First-principles data

Experimentally, SmFeO3 (Pnma) has a saturation moment per atom of 0.0082 μB (orthoferrite, in a saturating field, weak ferromagnetic moment of canted antiferromagnet). We ran HSE06 on orthorhombic SmFeO₃ (samarium orthoferrite) (Pnma) (remark: doubtful: the cells may differ in a second way, such as a distortion that only some of them made, so their differences needn't come from the stated change) and found that its magnetic moment is 2.00 μB/atom.
When SmCuO2 (R-3m) is calculated with PBEsol+SOC, the magnetic moment is 1.24 μB/atom.